DFT results

At the B3LYP-D4/C-PCM level, the first transition state in the aqueous cleavage of the Si-H bond of SiH2(SiH3)-H (a cluster model of silicon) by F⁻ with NH4⁺ (3 further explicit waters, etchant at 1 mol/L, its parts already together, associative path; at this point: Si-F forms) shows a Si–H distance to the leaving group of 1.526 angstrom, an absolute value of the imaginary frequency of 96 1/cm, a forming Si–F bond distance of 2.261 angstrom and an angle between the incoming and leaving groups at the reaction center of 178 °.
According to rev-vdW-DF2, an ordered monolayer of the carboxylic acid C8H8O2 (R-COOH → RCOO* + ½ H2, R = benzyl) on bare Ir(111) (3.93 molecules per nm², 2 per cell) (remark: not checked against measurements) has a work function of the bare surface of 5.79 eV.
At the TASK on r²SCAN+rVV10 geometries level, 2H-WS2 (P63/mmc) with Mn on 4.17% of the W sites (7.7×10²⁰ cm⁻³) (bulk layered crystal, periodic array of neutral dopants, at the undoped r2SCAN+rVV10 lattice, site symmetry mm2, no spin-orbit coupling) (remark: not checked against measurements; another form is close in energy, and other methods may prefer it; the valence band edge is ill-defined) shows a computed average majority-spin Mn d-level energy in the gap above the valence-band edge of 0.61 eV, a computed majority-spin in-gap Mn d level, bottom relative to E_VBM of 0.50 eV, a computed highest energy of the majority-spin Mn d-like gap state above the top of the valence band of 0.69 eV, a filling of the majority-spin Mn d level in the gap of 0.0 % and a localization on Mn of the majority-spin Mn d level in the gap of 43 %.
According to DFT (r2SCAN), SrF2 (Fm-3m) (fluorite structure, uniaxial tension along [100], all other stress components relaxed) (remark: past the first instability in r2SCAN) has a d(F–F) (most elongated F–F bond, tensile strain ε = 47.5%) of 4.269 angstrom, a d(F–F) (most elongated F–F bond, tensile strain ε = 50%) of 4.341 angstrom, a d(F–F) (most elongated F–F bond, tensile strain ε = 52.5%) of 4.414 angstrom, a d(F–F) (most elongated F–F bond, tensile strain ε = 55%) of 4.486 angstrom, a d(F–F) (most elongated F–F bond, tensile strain ε = 57.5%) of 4.559 angstrom and a d(F–F) (most elongated F–F bond, tensile strain ε = 60%) of 4.631 angstrom.
According to r²SCAN+rVV10//rev-vdW-DF2, the reaction Al(N(CH3)2)* → Al* + N(CH3)2* on Al/Cu-terminated θ-CuAl2(101) (remark: the same calculation in rev-vdW-DF2 missed its lab check) has a forward barrier Ea,fwd, referenced to the adsorbed reactant of 0.71 eV.
According to r²SCAN+rVV10, Fe on Pd's site in free-standing monolayer PdSe2 (pentagonal) (remark: such values missed their lab check) has a (+/0) charge transition level above the VBM of -0.13 eV, a (+/0) charge transition level below the CBM of 1.74 eV, a (+1/0) charge transition level relative to the vacuum level of -5.74 eV, a (0/−) charge transition level above the VBM of 1.79 eV, a (0/−) charge transition level below the CBM of -0.18 eV and a (0/-1) charge transition level relative to the vacuum level of -3.82 eV.
According to r²SCAN+rVV10//rev-vdW-DF2, SiH2I2* dissociating to SiH2I* + I* on Ni/Si-terminated NiSi(111) at 1.9 acac/nm² (1.54 nm² cell, acac: acetylacetonate) (remark: the same calculation in rev-vdW-DF2 missed its lab check on clean surfaces' barriers; any barrier to entering the layer is left out; no saddle was found on the path) has a barrier along the proposed path, relative to the gas-phase reactant of -0.56 eV.
According to r²SCAN ΔSCF on r²SCAN+rVV10 geometries, a C atom (in C8H24MoN4; bonded to 3 H and N; one of 8 alike) of reacted Mo(NMe2)4 (inserted into a surface Si-O bond) on a-SiO2 (4.1 F/nm²) (areal coverage of 0.69 per square nanometer) (remark: not checked against measurements; one small patch, and a learned potential made the glass; the surface is metastable, as it has a lower form; other products may be lower) has a C 1s binding energy shift with respect to C bonded to 3 H and N in vapour-phase Mo(NMe2)4 of 0.02 eV, an initial-state part of the C 1s shift (relative to C bonded to 3 H and N in gaseous Mo(NMe2)4) of 0.58 eV and a final-state (screening) part of the C 1s shift (relative to C bonded to 3 H and N in gaseous Mo(NMe2)4) of -0.56 eV.
According to DFT (r2SCAN), an In atom (bonded to 5 O; 2.66 Å from the defect) at an O vacancy (charge +2; the missing O was bonded to 4 In; nearest metals In at 2.0 Å, In at 2.6 Å, In at 2.6 Å, In at 2.7 Å and In at 3.6 Å) in amorphous In-Ga-Zn oxide (In:Ga:Zn = 4:1:1) (remark: not checked against measurements; a learned potential made the glass; includes a lasting rearrangement of the glass; without the cell's charged background, about 0.2 eV higher per unit of positive charge; with the core hole its sign may differ) has an initial-state In 1s binding energy relative to the average for indium in the defect-free film of 0.37 eV and an initial-state In 1s core-level binding energy shift relative to the same atom in the defect-free structure of 0.17 eV.
At the r²SCAN+rVV10 level, a-Si2N2O with NH2, OH and NH at 1.7, 3.4 and 3.4 per nm² respectively, after adsorption of 5.1 HCl per nm² (in-plane supercell area: 1.18 nm2) (remark: a rebuilt layer, which a real surface needn't reach; one patch of a glass that a learned potential made; the starting surface has a lower form) shows a mean Bader charge (added Cl held by hydrogen bonds alone) of -0.77 e.
At the r²SCAN+rVV10 level, SiF4/β-Ga2O3(010) (clean surface) (associative (non-dissociative) adsorption at 0.73 nm⁻²) (remark: the surface is metastable, as it has a lower form; at best metastable, as a reacted form is lower in r2SCAN+rVV10) shows a minimum F-Ga distance between adsorbate F and surface Ga of 1.96 angstrom, a minimum Si-O distance between adsorbate Si and surface O of 1.85 angstrom and a largest change in Si-F bond length on adsorption of 0.208 angstrom.
According to PBE0-D4//rev-vdW-DF2, solid Rh2(C11H19N2)4 (C11H19N2 has SMILES CC(C)(C)c1cc(C(C)(C)C)[n-]n1) (crystal of discrete molecules packed in C2/c, 2 f.u. in the primitive cell) (remark: the same calculation in rev-vdW-DF2 missed its lab check on differences between like compounds; melting and decomposition are ignored; this method overstates metal-organics' vapor pressures, on average over tenfold) has a log10 of the vapor pressure in Pa at 25 °C of -8.2, a log10 of the vapor pressure in Pa at 275 °C of 3.7, a log10 of the vapor pressure in Pa at 325 °C of 4.9, a log10 of the vapor pressure in Pa at 375 °C of 5.8 and a temperature giving 1 Torr saturation vapor pressure over the solid of 492 K.
At the ωB97M-V/SMD//B3LYP-D4 level, the aqueous cleavage of the Si-C bond of Si(OH)3-C6H5 (a cluster model of a low-k film, as made or after a plasma) by HF2⁻ (3 further explicit waters, etchant at 1 mol/L, associative path) (remark: this method missed its lab check; the change with temperature is unreliable) shows an activation free energy at 80 °C (largest rise from the reactants or any earlier minimum) of 126.3 kJ mol⁻¹ and a per-bond log10 TST rate (rate in s⁻¹) for 1 M etchant at T = 80 °C of -5.8.
At the HSE06 on r²SCAN+rVV10 geometries level, antipolar o-HfO2 (Pbca) with 12.5% Y cation substitution compensated by 3.12% vacancies on the O sublattice (epitaxial constraint: polar phase (001), biaxial strain +2%, orientation of lowest energy for this phase, 1 SQS, Hf28Y4O62) (remark: not checked against measurements) shows an energy relative to the polar orthorhombic Pca2_1 film of -11.4 meV per formula unit.
At the hybrid DFT (HSE06) level, a complex of a Ge-on-Zr substitution and an Al-on-Zr substitution in monoclinic ZrO2 (P2_1/c) (charge 0, spin 1/2, about C1 symmetry, nucleus: O with 1 Ge at 1.80 Å and 2 Zr at 2.26 to 2.32 Å, 2.45 Å from the atom with the most spin) (remark: a lower, rearranged state exists) shows a p contribution to the site's PAW-sphere spin magnetisation of 0.098 electrons.
According to transition-state theory on PBEsol with r²SCAN+rVV10's prefactor, the isolated Ti adatom on Re(0001) at an A step (square microfacet) (remark: the same calculation in r2SCAN+rVV10 missed its lab check on barriers; only a scale, as the barrier is under 3 kT) has an adatom jump rate per path on the terrace at 250 °C of 1.2e+11 s⁻¹ and an adatom jump rate per path on the terrace at 400 °C of 2.3e+11 s⁻¹.